Formula	Case	Method	Einstein wavenumber ν̃_E in the stiffest direction with the remaining atoms held fixed [cm^-1]	Einstein wavenumber along the intermediate principal axis (all other atoms fixed) [cm^-1]	Einstein-oscillator wavenumber ν̃_E for one atom vibrating along its axis of smallest force constant in an otherwise rigid lattice [cm^-1]
zinc blende SiC	C on the Si site complexed with a N atom occupying a C lattice site, 3C polytype, charge +1, C3v symmetry, atom: the defect's N, with 3 Si as neighbours	r²SCAN	729	725	476